First-principles data

DD-PBE0 on HSE06 geometries gives the Pt_{i} defect in 4H-SiC (4H polytype, charge -1, spin 1/2, about C1 symmetry, nucleus: Si with 4 C at 1.79 to 1.90 Å, 2.75 Å from the atom with the most spin) a net unpaired spin inside the atomic Voronoi polyhedron of 0.043 electrons.
DD-PBE0 on HSE06 geometries predicts that Pd on Hf's site in monoclinic HfO2 in P21/c (charge -1, spin 1/2, about C1 symmetry, nucleus: Pd with 6 O at 1.97 to 2.24 Å, part of the defect and with the most spin) has a net unpaired spin inside the atomic Voronoi polyhedron of 0.657 electrons.
DD-PBE0 on HSE06 geometries gives the Cd_{Si} defect in low quartz (SiO2) (charge -1, spin 1/2, about C1 symmetry, nucleus: Si with 4 O at 1.60 to 1.62 Å, 3.51 Å from the atom with the most spin) a net unpaired spin inside the atomic Voronoi polyhedron of 0.000 electrons.
PBEsol on HSE06 geometries predicts that the Ru_{Al} defect in wurtzite AlN (charge 0, spin 1/2, about C1 symmetry, nucleus: Ru with 4 N at 2.01 to 2.10 Å, part of the defect and with the most spin) has a net unpaired spin inside the atomic Voronoi polyhedron of 0.616 electrons.
r2SCAN on HSE06 geometries gives the Hg_{C} defect in diamond (C) (charge 0, spin 1, about C2v symmetry, nucleus: C with 4 C at 1.49 to 1.57 Å, 1.49 Å from the atom with the most spin, mean of 4 alike) a net unpaired spin inside the atomic Voronoi polyhedron of -0.002 electrons.
r2SCAN on HSE06 geometries predicts that Zn on Ga's site next to Zn on Ga's site in zinc-blende GaP in F-43m (charge -1, spin 1/2, about C2v symmetry, nucleus: P with 2 Ga at 2.32 Å and 2 Zn at 2.39 Å, with the most spin) (remark: probably depends on the cell's size) has a net unpaired spin inside the atomic Voronoi polyhedron of 0.182 electrons.
PBEsol on HSE06 geometries predicts that the Rh_{i} defect in c-Si (charge +1, spin 1, about Td symmetry, nucleus: Si with 4 Si at 2.36 Å, 6.08 Å from the atom with the most spin, mean of 24 alike) (remark: not a gapped ground state in this method) has a net unpaired spin inside the atomic Voronoi polyhedron of 0.008 electrons.
PBEsol on HSE06 geometries predicts that B on Ga's site next to Mn on Ga's site in wurtzite GaN in P63mc (charge 0, spin 2, about C1 symmetry, nucleus: Mn with 4 N at 1.98 to 2.00 Å, part of the defect and with the most spin) has a net unpaired spin inside the atomic Voronoi polyhedron of 3.583 electrons.
DFT-HSE06 predicts that the Co_{Hf} defect in ordered Hf0.5Zr0.5O2 in Pc, no. 7 (polar orthorhombic phase, Hf and Zr in alternate (001) planes, charge +1, spin 1, about C1 symmetry, nucleus: Hf with 7 O at 2.01 to 2.55 Å, 4.09 Å from the atom with the most spin) (remark: a lower, rearranged state exists; the ground state is unsure) has a net unpaired spin inside the atomic Voronoi polyhedron of -0.006 electrons and a d-orbital spin population in the atom's PAW sphere of -0.005 electrons.
PBEsol on HSE06 geometries predicts that La on Zr's site next to Nb on Zr's site in monoclinic ZrO2 in P21/c (charge -1, spin 1/2, about C1 symmetry, nucleus: Zr with 7 O at 2.06 to 2.27 Å, 3.4 Å from the atom with the most spin) has a net unpaired spin inside the atomic Voronoi polyhedron of 0.014 electrons.
PBEsol on HSE06 geometries predicts that Tc on Sn's site in rutile SnO2 in P42/mnm (charge 0, spin 3/2, about D2h symmetry, nucleus: Sn with 6 O at 2.06 to 2.07 Å, 3.19 Å from the atom with the most spin, mean of 2 alike) has a net unpaired spin inside the atomic Voronoi polyhedron of 0.015 electrons.
PBEsol on HSE06 geometries predicts that the Ga_{As}–H_{i} pair in zincblende GaAs (charge 0, spin 1/2, about Cs symmetry, nucleus: Ga with 4 As at 2.45 to 2.47 Å, 6.22 Å from the atom with the most spin, mean of 2 alike) has a net unpaired spin inside the atomic Voronoi polyhedron of 0.017 electrons.
r2SCAN on HSE06 geometries predicts that the S_{Ge}–O_{i} pair in diamond-cubic Ge in Fd-3m, no. 227 (at the measured lattice, charge +1, spin 1/2, about C1 symmetry, nucleus: Ge with 4 Ge at 2.44 to 2.45 Å, 3.94 Å from the atom with the most spin) has a net unpaired spin inside the atomic Voronoi polyhedron of 0.029 electrons.
r2SCAN on HSE06 geometries gives the N_{O}–P_{Si} pair in zircon-type ZrSiO4 (charge -1, spin 1/2, about C1 symmetry, nucleus: O with 1 Si at 1.61 Å and 2 Zr at 2.19 to 2.20 Å, 2.2 Å from the atom with the most spin) (remark: this charge is never the stable one) a net unpaired spin inside the atomic Voronoi polyhedron of 0.030 electrons.
r2SCAN on HSE06 geometries predicts that the P_{Ge}–Sb_{Si} pair in zincblende Si0.5Ge0.5 in F-43m, no. 216 (an ordered alloy, charge +1, spin 1/2, about C3v symmetry, nucleus: Si with 4 Ge at 2.39 to 2.40 Å, 9.64 Å from the atom with the most spin, mean of 3 alike) has a net unpaired spin inside the atomic Voronoi polyhedron of 0.006 electrons.
r2SCAN on HSE06 geometries gives the La_{Al}–Zn_{Al} pair in α-Al2O3 in R-3c, no. 167 (charge 0, spin 1/2, about C1 symmetry, nucleus: La with 10 O at 2.14 to 3.00 Å, part of the defect, 4.12 Å from the atom with the most spin) a net unpaired spin inside the atomic Voronoi polyhedron of 0.031 electrons.